First-principles data

single-silanol-terminated (101) surface of α-cristobalite SiO₂ with a hydroxyl density of 4.9 nm⁻², etch step (*NH)SiF2(CH3) + H2O(g) → *NH2 + SiF2(CH3)(OH)(g) (H2O breaking the last Si-N back bond), periodic slab with a lateral area of 1.63 nm² / r2SCAN+rVV10 / Si-O distance at the transition state (a bond that the reaction forms): 1.89 Å / N-H distance at the transition state (a bond that the reaction forms): 1.28 Å / scissile O–H bond length in the transition structure: 1.24 Å / scissile Si–N bond length in the transition structure: 1.85 Å / transition-state imaginary frequency ν‡ (lower limit): 1105 cm-1